Computed values

the gas-phase reaction of Al(N(CH3)2)3 with atomic hydrogen to form Al(CH3NCH2)(N(CH3)2)2 and H2 was studied in PW6B95-D3(BJ)//ωB97X-D3(BJ), where its enthalpy of reaction at 298 K equals -59.5 kJ/mol.
Within DD-PBE0 on HSE06 geometries, substitutional N complexed with substitutional B in diamond (C) (charge -1, spin 1/2, about Cs symmetry, nucleus: C with 4 C at 1.53 to 1.54 Å, 3.74 Å from the atom with the most spin, mean of 2 alike) is found to have an isotropic ¹³C hyperfine coupling constant of 13.3 MHz, a b(¹³C) (where A∥ = a + 2b) of 1.04 MHz and a ∫(ρ↑ − ρ↓) dV over the atom's Voronoi cell of 0.009 electrons.